Calculated properties

r²SCAN with half a core hole gives an O atom (neighbours In at 2.04 Å (which has 6 O), In at 2.05 Å (5 O), In at 2.11 Å (5 O)) in amorphous In-Zn-O with In:Zn = 2:1 (defect-free, quenched sample 8, 1 eV broadening, energy scale calibrated to ZnO's measured peak) (remark: not checked against measurements; a learned potential made the glass) a maximum cross-section σ_max of the 1st of 2 O K-edge absorption peaks of 0.68 Mb and a maximum cross-section σ_max of O K-edge absorption peak 2 of 2 of 1.09 Mb. DD-PBE0 on HSE06 geometries predicts that the C–vacancy complex (C_{B}–Vac_{B}) in BN (space group F-43m) (charge -1, spin 1/2, about Cs symmetry, nucleus: B with 4 N at 1.48 to 1.60 Å, 3.05 Å from the atom with the most spin, mean of 2 alike) has an a_iso(¹¹B) of -3.21 MHz, a ¹¹B anisotropic hyperfine constant b (A∥ = a + 2b) of 0.66 MHz, a C_Q(¹¹B) of -1.22 MHz and a N↑ − N↓ in the atom's Voronoi cell of -0.002 electrons. r²SCAN+rVV10 gives polar orthorhombic (Pca21) ZrO2 with Ba on 6.25% of the cation sites and Ta on 12.5% of the cation sites (stress-free, one quasi-random Zr26Ta4Ba2O64 cell, uniform polarization reversal with oxygen crossing the cation planes, through Pbcm) (remark: not checked against measurements) an energy barrier for polarization reversal of 81.9 meV per formula unit, a reaction energy of polarization switching, E_final − E_initial, without dopant rearrangement of 1.7 meV per formula unit and a switched charge density along c divided by two (P_s) of 63.6 μC cm⁻². optB88-vdW//rev-vdW-DF2 predicts that the decomposition CH3CHCH2N(CH3)CH3* → CH3CHCH2* + N(CH3)2* on θ-CuAl2(101) with Al/Cu termination (remark: not checked against measurements) has a ΔE_r (each adsorbed species calculated separately) of -0.20 eV. PBEsol on HSE06 geometries predicts that the Ge–S complex (Ge_{Si}–S_{Si}) in Si (charge +1, spin 1/2, about C3v symmetry, nucleus: Si with 3 Si at 2.35 Å and 1 Ge at 2.36 Å, 2.36 Å from the atom with the most spin, mean of 3 alike) (remark: the isotropic part lacks core polarization) has a Fermi-contact hyperfine coupling a for silicon-29 of 5.96 MHz and a ²⁹Si anisotropic hyperfine parameter b (with A∥ = a + 2b) of 0.31 MHz. r²SCAN+rVV10 predicts that the reaction SnCl4(g) → SnCl3* + Cl* (dissociative adsorption; SnCl3 goes to the Ge rest atom and Cl to the Ge adatom) at an adatom and the nearest rest atom (bare Ge and bare Ge) on unpassivated Ge(111)-2×2 surface with germanium adatoms (1.66 nm² cell) has a ZPE(TS) − ZPE(adsorbed state) of 0.00 eV, a ZPE correction to the transition state energy, referenced to the separated reactants of 0.01 eV, a ZPE correction to the adsorption energy of the unreacted adsorbed state of 0.01 eV and a zero-point vibrational energy (ZPVE) correction to the reaction energy of the product relative to the separated reactants of 0.02 eV. RPBE//r²SCAN+rVV10 predicts that the ligand transfer F* + HBr → Br* + HF, which hands Br to a top In atom (originally bonded to 6 F) on InF3 surface with (01-12) orientation (1.17 nm² cell) (remark: not checked against measurements) has an E_ads of the reactant prior to reaction (more negative = stronger binding) of 0.12 eV, a reaction energy ΔE = E(separated products) − E(separated reactants) of -0.37 eV, an energy of the adsorbed products relative to the separated reactants, before desorption of -0.67 eV and a desorption energy of the gaseous reaction product of 0.30 eV. r²SCAN+rVV10 gives a single W adatom on Ru-substituted Cu(111) (Ru in 1/4 of the top layer) (remark: not checked against measurements; the adatom is metastable, as it's lower once it enters or rearranges the surface; the slab's magnetism may be an artefact; the added element's arrangement is assumed) a lowest-barrier direction's hop activation energy of 0.531 eV and an adatom–substrate atom exchange barrier of 0.960 eV.